First-principles data

1. Ca2CdIBr5 [Cm, monoclinic], +2.4% uniaxial strain along [010]: r2SCAN+D3(BJ) cell volume per atom 33.0 Å3/atom